Computed values

According to r2SCAN on HSE06 geometries, an As-on-Ga antisite defect adjacent to a substitutional Te impurity at the As site in gallium(III) arsenide (GaAs) (charge 0, spin 1/2, about C3v symmetry, nucleus: As with 4 Ga at 2.44 to 2.45 Å, 5.53 Å from the atom with the most spin, mean of 3 alike) has a quadrupole coupling constant e²qQ/h of ⁷⁵As of -13.0 MHz and a site spin magnetisation (Voronoi-cell integration) of 0.013 electrons.
According to HSE06, a substitutional As impurity at the Si site adjacent to a substitutional F impurity at the C site in 4H-silicon carbide (4H polytype, charge +1, spin 1/2, on the hexagonal site of Si and the quasi-cubic site of C, about C1 symmetry, nucleus: As with 3 C at 1.96 to 2.00 Å, part of the defect, 3.16 Å from the atom with the most spin) has a quadrupole coupling constant e²qQ/h of ⁷⁵As of -173 MHz, an EFG asymmetry (Vxx − Vyy)/Vzz of 0.10, a site spin magnetisation (Voronoi-cell integration) of 0.067 electrons, an atomic s spin population ρs (PAW sphere) of 0.032 electrons, an integrated p spin density inside the atomic PAW sphere of 0.018 electrons and an atomic d spin population ρd (PAW sphere) of 0.002 electrons.
According to PBEsol on HSE06 geometries, a substitutional As impurity at the N site adjacent to a substitutional B impurity at the Ga site in gallium(III) nitride (GaN) (charge +1, spin 1/2, about Cs symmetry, nucleus: As with 1 B at 2.22 Å and 3 Ga at 2.30 to 2.31 Å, part of the defect and with the most spin) has a quadrupole coupling constant e²qQ/h of ⁷⁵As of 189 MHz and a site spin magnetisation (Voronoi-cell integration) of 0.293 electrons.
At the HSE06 level, an As substitutional adjacent to a Mg substitutional in carbon (C) [No. 227] (charge 0, spin 1/2, about C3v symmetry, nucleus: As with 3 C at 1.83 to 1.84 Å and 1 Mg at 2.19 Å, part of the defect and with the most spin) shows a quadrupole coupling constant e²qQ/h of ⁷⁵As of -93.9 MHz, an EFG asymmetry (Vxx − Vyy)/Vzz of 0.00, a site spin magnetisation (Voronoi-cell integration) of 0.251 electrons, an atomic s spin population ρs (PAW sphere) of 0.104 electrons, an integrated p spin density inside the atomic PAW sphere of 0.147 electrons and an atomic d spin population ρd (PAW sphere) of -0.007 electrons.